Calculated properties

La₄Te₃S(011̄8) surface (R3̄m, #166) | r2SCAN | r2SCAN E_ads(H₂, molecular) -0.13 eV
TiSnO₄(100) surface (Cmmm, #65) | r2SCAN | r2SCAN E_ads(H₂, molecular) -0.26 eV